Computed values

According to r2SCAN, CdAl2O4 (P2_1/m, monoclinic) (remark: doubtful) has a hole effective mass (harmonic mean over directions) of 0.980 m_0.
According to GFN1-xTB (tight binding), W2MoSe6 (P-6m2, hexagonal) (at 2 GPa) has a hole effective mass (harmonic mean over directions) of 0.625 m_0.
At the PBEsol level, CsAu (Pm-3m, cubic) shows a hole effective mass (harmonic mean over directions) of 0.137 m_0.
At the r2SCAN level, Ag2ZnSiSeTe3 (Cm, monoclinic) (remark: doubtful) shows a hole effective mass (harmonic mean over directions) of 0.537 m_0.
According to r2SCAN, LiScBi2O6 (R3, rhombohedral) has a hole effective mass (harmonic mean over directions) of 1.599 m_0.
According to AK13, ZnAl3AsTe4 (P1, triclinic) has a hole effective mass (harmonic mean over directions) of 0.470 m_0.
At the optB88-vdW level, C6H6O4 (P2_1, monoclinic) (remark: doubtful) shows a hole effective mass (harmonic mean over directions) of 4.028 m_0.
According to SG4, beta-cristobalite SiO2 (I-42d) has a hole effective mass (harmonic mean over directions) of 2.812 m_0.
At the r2SCAN+D4 level, C14H10In2Cl4O4 (P-1, triclinic) (remark: doubtful) shows a hole effective mass (harmonic mean over directions) of 4.751 m_0.
At the r2SCAN level, Ga2Se3 (P6_1, hexagonal) shows a hole effective mass (harmonic mean over directions) of 0.598 m_0.
At the r2SCAN+rVV10 level, CoTeI (P2_1/m, monoclinic) shows a hole effective mass (harmonic mean over directions) of 1.245 m_0, a shear modulus (VRH average) of 17.71 GPa, an E_VRH of 44.68 GPa and an isotropic Poisson ratio (VRH) of 0.261.
At the r2SCAN level, Cs2CdSnTeSe3 (Cmm2, orthorhombic) shows a hole effective mass (harmonic mean over directions) of 0.644 m_0 and an energy relative to the Cm ordering of -0.637 meV/atom.
At the rev-vdW-DF2 level, TiP2O6F2 (P-3) (remark: doubtful) shows a hole effective mass (harmonic mean over directions) of 3.853 m_0.
At the GLLB-SC level, cubic SrSnO3 (Pm-3m) (remark: doubtful) shows a hole effective mass (harmonic mean over directions) of 1.306 m_0.
According to vdW-DF, Li2CaMgF6 (R3, rhombohedral) (remark: doubtful) has a hole effective mass (harmonic mean over directions) of 2.829 m_0.
According to HLE17, Mg5ZnSe3Te3 (P3m1, trigonal) (+1.5% biaxial strain in the (11-20) plane) has a hole effective mass (harmonic mean over directions) of 0.604 m_0.
According to r2SCAN, Pb2Mg2SSe3 (P4mm, tetragonal) (at 6 GPa) has a hole effective mass (harmonic mean over directions) of 0.344 m_0.
At the r2SCAN+rVV10 level, Ca4Zr3O10 (I4/mmm, tetragonal) shows a hole effective mass (harmonic mean over directions) of 1.381 m_0.
According to LDA, Ba2SiS4 (Ama2) has a hole effective mass (harmonic mean over directions) of 1.173 m_0.
According to LDA, CH6BF4N3 (R3m, rhombohedral) (remark: doubtful) has a hole effective mass (harmonic mean over directions) of 3.696 m_0.
At the rVV10 level, C34H54Se2 (P-1) shows a hole effective mass (harmonic mean over directions) of 2.782 m_0.
According to rVV10, ScOI (Pmmn, orthorhombic) has a hole effective mass (harmonic mean over directions) of 0.901 m_0.
According to PBEsol, W3MoO12 (Pmm2, orthorhombic) (-1% biaxial strain in the (010) plane) (remark: doubtful) has a hole effective mass (harmonic mean over directions) of 1.633 m_0.
At the optB86b-vdW level, CsHgCoH6 (P312, trigonal) (at 3 GPa) (remark: doubtful) shows a hole effective mass (harmonic mean over directions) of 8.371 m_0.
At the r2SCAN level, Ca2SbPO6 (Cmcm, orthorhombic) shows a hole effective mass (harmonic mean over directions) of 3.191 m_0.
According to r2SCAN, TlPbI3 (Cmcm) (+1.2% biaxial strain in the (001) plane) (remark: doubtful) has a hole effective mass (harmonic mean over directions) of 0.785 m_0.
At the mTASK level, SiCl3At (Pmn2_1, orthorhombic) (remark: doubtful) shows a hole effective mass (harmonic mean over directions) of 5.392 m_0.
According to PBEsol, SrMgYTaO6 (F-43m, cubic) (on the lattice of BaMgYTaO6) has a hole effective mass (harmonic mean over directions) of 1.145 m_0.
According to r2SCAN, ZnSn2O5 (C2/c) (remark: doubtful) has a hole effective mass (harmonic mean over directions) of 1.916 m_0.
At the r2SCAN level, InGaSTe (Ima2, orthorhombic) shows a hole effective mass (harmonic mean over directions) of 0.265 m_0.
According to r2SCAN+D3(BJ), HfZr2S3Se3 (Cm, monoclinic) has a hole effective mass (harmonic mean over directions) of 0.350 m_0.
At the r2SCAN level, GaAl2As3 (P3m1, trigonal) (+3.6% biaxial strain in the (0001) plane, other dimensions held) shows a hole effective mass (harmonic mean over directions) of 0.192 m_0 and an average in-plane stress (tensile positive) of 5.768 GPa.